Crystal  Space group  System  Functional  Volume [Å³ per atom]
BaSb<sub>2</sub>  P2<sub>1</sub>/m, no. 11  -3% [010] uniaxial strain  PBE  36.1